{"formula": "BaZrO3 (perovskite) with vacancy concentrations of 1/8 V_Zr and 2/8 V_O per formula unit", "case": "Pm-symmetry configuration, lowest in energy of those found, stress σ = 0, pseudocubic directions with c ≥ b ≥ a", "xc": "DFT-LDA", "remark": "not checked against measurements; includes local shifts around the defects", "mean polar displacement of Zr along a [Å]": 0.040, "mean polar displacement of Zr along b [Å]": 0.060, "mean polar displacement of Zr along c [Å]": 0.000}
{"formula": "perovskite BaZrO3 with 2 interstitial H and 1 Ba vacancy in 8 formula units", "case": "lowest arrangement found, stress-free, space group Pmm2, pseudocubic axes a ≤ b ≤ c", "xc": "r2SCAN+rVV10", "remark": "not checked against measurements; includes local shifts around the defects", "mean polar displacement of Zr along a [Å]": 0.000, "mean polar displacement of Zr along b [Å]": 0.058, "mean polar displacement of Zr along c [Å]": 0.000, "ionic polarization from formal charges [μC/cm²]": 7.8}